Task: estimate the r2SCAN+rVV10 result for initially bare 4H-SiC(11-20), after adsorbing 29.8 O per nm² (1.07 nm² cell) (remark: a rebuilt layer, which a real surface needn't reach).
Answer: N_broken (back bonds, per cell) 38

Task: estimate the PBEsol ΔSCF on r2SCAN geometries result for antisite N on the B sublattice paired with O incorporated on the N sublattice in hexagonal boron nitride (at the measured lattice, charge +1, atom: B with 1 O at 1.38 Å and 2 N at 1.43 to 1.46 Å, 1.4 Å from the defect) (remark: such values missed their lab check, which had only other elements).
Answer: B 1s core-level shift relative to the perfect crystal 1.58 eV

Task: estimate the transition-state theory on PBEsol result for a single Au adatom at a type-A step edge (square microfacet) of Rh(111) (remark: the same calculation in r2SCAN+rVV10 missed its lab check on barriers; the prefactor is assumed, and may be tenfold off).
Answer: per-path rate constant for interlayer exchange down the step at 25 °C 0.0025 s⁻¹, per-path rate constant for interlayer exchange down the step at 100 °C 2.2 s⁻¹, per-path rate constant for interlayer exchange down the step at 250 °C 5100 s⁻¹ and per-path rate constant for interlayer exchange down the step at 400 °C 370000 s⁻¹

Q: What does HSE06 give for interstitial Cr in rutile GeO2 (P42/mnm) (in the lowest form on its migration path) (remark: a rival form or path lies close; not checked against measurements)?
A: The relaxation volume in charge state +3 with the Fermi level at the valence band maximum is 19.7 Å^3 and the relaxation volume of the defect with charge +3, electron chemical potential at the CBM is 45.0 Å^3.

Q: What does r²SCAN give for an O atom (bonded to 1 In and 3 Zn at 2.02 to 2.36 Å) in In-Zn-O in the amorphous phase (In:Zn at. ratio 1:3) (pristine structure from quench run 7) (remark: such values missed their lab check; a learned potential made the glass; the sign means little, as η is near 1)?
A: The ¹⁷O quadrupole coupling constant (C_Q) is 1.46 MHz and the asymmetry parameter η of the electric field gradient tensor is 0.97.

Task: estimate the r2SCAN+rVV10 result for a parallel bilayer of CdI2-type ZnBr2 on SnS2 sliding from AbC AbC to AbC BcA stacking (sites labeled bottom to top, uppercase for anions and lowercase for cations, strained to the same lattice parameter) (remark: not checked against measurements; the shear stress is rough).
Answer: ideal interlayer shear strength for sliding from AbC AbC stacking 269 MPa

Q: What does HSE06 give for Bi incorporated on the Sb sublattice in cubic gallium antimonide?
A: The sole stable charge state is 0.00 e.

Task: estimate the ωB97M-V/C-PCM//B3LYP-D4 result for the aqueous cleavage of the Mo-O bond of MoO2(OH)-OMoO2OH (a cluster model of MoO3) by H3PO4 (4 further explicit waters, etchant at 1 mol/L, an alternative to the lowest path found, a path on which the metal first binds the new group) (remark: this method missed its lab check; the metal has fewer neighbors than in many solids, so may react far more easily than its film; the metal may hold too few waters; ωB97M-V's barriers on metals are below measured ones; forms with a further bridge, which can be much lower, were left out).
Answer: Gibbs free energy barrier at 25 °C (largest rise from the reactants or any preceding minimum) 61.5 kJ mol⁻¹